According to r2SCAN on HSE06 geometries, a defect pair of a chlorine-for-carbon substitution and a carbon antisite on the silicon site in 4H-SiC (4H polytype, charge +2, spin 1/2, on the hexagonal site of Si and the quasi-cubic site of C, about Cs symmetry, nucleus: C with 1 C at 1.57 Å and 3 Si at 1.91 to 1.95 Å, 1.57 Å from the atom with the most spin, mean of 2 alike) (remark: in a test radical the isotropic part was over 25% off the all-electron value) has a ¹³C Fermi contact term a of -14.5 MHz and an anisotropic ¹³C HFC A_aniso (A∥ = A_iso + 2A_aniso) of 1.44 MHz.
At the DFT-HSE06 level, a magnesium-vacancy complex in diamond (C) (charge +1, spin 3/2, about C2h symmetry, nucleus: C with 4 C at 1.53 to 1.54 Å, 2.41 Å from the atom with the most spin, mean of 4 alike) (remark: a state with opposed spins is lower; the ground state is unsure) shows a ¹³C Fermi contact term a of 8.57 MHz, an anisotropic ¹³C HFC A_aniso (A∥ = A_iso + 2A_aniso) of 1.79 MHz, a local spin population from Voronoi analysis of 0.037 electrons, a s contribution to the site's PAW-sphere spin magnetisation of 0.004 electrons and a local p-channel spin population (PAW-sphere projection) of 0.024 electrons.